Crystal & Symmetry & Case & Method & Result \\
\hline
VZrS3Te & P3m1 & - & HSE06+D3(BJ) & N(E) within ~0.2 eV of E_F 0.156 states/eV per atom; spin polarization near the Fermi level 41.79 %; isotropic shear modulus μ (Hill approximation) 25.71 GPa; polycrystalline Young's modulus (Hill) 64.13 GPa; C11 116.4 GPa; C12 41.68 GPa \\
strontium orthoplumbate & I4/mmm & same cell size and shape as Sr2GeO4 & r2SCAN meta-GGA & mean nearest-neighbour distance 2.065 Å; mean Pb-site bond distance (CN = 6) 1.986 Å \\
TaRuP & F-43m & - & PET-OMat-S (machine-learned potential) & polycrystalline longitudinal sound velocity 5.083 km/s; polycrystalline transverse sound velocity 2.295 km/s; Θ_D (elastic) 300.9 K \\
V8NiPd & Cmmm & - & HSE06 hybrid DFT & calculated energy gap 0.00 eV \\